{"formula": "Rb2CuAgZn2Se4", "sg": "#12", "case": "-0.8% strain applied along the [100] axis", "xc": "r2SCAN", "lattice parameter along the a axis [Å]": 13.84, "unit cell dimension b [Å]": 6.065, "cell length c [Å]": 6.388, "ρ [g/cc]": 4.886, "average nearest-neighbour interatomic distance [Å]": 2.633, "shortest Rb–neighbor distance in the first coordination shell [Å]": 3.545}
{"formula": "Mg2La2Ag3AuGa2", "sg": "C2", "xc": "HSE06", "theoretical band gap [eV]": 0.00}
{"formula": "Ta5Fe", "sg": "#123", "case": "+2.4% biaxial (100) strain at constant perpendicular cell length", "xc": "HSE06", "magnetic moment [μB per atom]": 0.14}
{"formula": "RbLiSO4", "sg": "F-43m", "xc": "B1WC", "theoretical band gap [eV]": 6.74}
{"formula": "gamma′-Ni3Al", "sg": "#221", "case": "biaxially strained by +0.8% in the (001) plane", "xc": "optB86b-vdW+SOC", "theoretical band gap [eV]": 0.00, "experimental value": "unstrained Ni3Al (Cu3Au type, Pm-3m): band gap 0 eV (a metal, no gap)"}
{"formula": "Zn3STe2", "sg": "#164", "xc": "MS-B86bl", "average volume per atom [Å3/atom]": 20.9}
{"formula": "cristobalite-type PNO", "sg": "#24", "xc": "r2SCAN", "average volume per atom [Å3/atom]": 12.4}
{"formula": "Zr2CN", "sg": "#51", "xc": "PBEsol", "heat of formation [eV/atom]": -1.32}
{"formula": "CsNa2CeCl6", "sg": "#146", "xc": "HSE06", "theoretical band gap [eV]": 4.86}
{"formula": "Ca2MnO2Cl2", "sg": "I4/mmm", "xc": "r2SCAN+rVV10", "remark": "without LO-TO splitting", "maximum zone-center phonon frequency (no LO-TO splitting) [cm-1]": 589}
{"formula": "TiNiCo4", "sg": "#216", "xc": "r2SCAN", "remark": "doubtful", "lattice parameter along the a axis [Å]": 6.566, "ρ [g/cc]": 8.031, "average nearest-neighbour interatomic distance [Å]": 2.453}
{"formula": "In2Ge2O7", "sg": "#12", "case": "pressurized to 12 GPa", "xc": "LDA", "theoretical smallest valence-to-conduction band gap at the same k-point [eV]": 2.560, "experimental value": "In2Ge2O7 (C2/m) at ambient pressure: band gap 4.43 eV"}
{"formula": "WCu", "sg": "#194", "case": "using the NbCu cell parameters", "xc": "HSE06", "theoretical band gap [eV]": 0.00}
{"formula": "antifluorite Na2Se", "xc": "mBJ", "theoretical band gap [eV]": 4.11}
{"formula": "CuAg", "sg": "#164", "xc": "PBEsol", "compression modulus [GPa]": 134}
{"formula": "LaPd3Au2", "sg": "#191", "xc": "HSE06", "remark": "doubtful: it includes the strain energy of another functional's geometry", "heat of formation [eV/atom]": -0.71}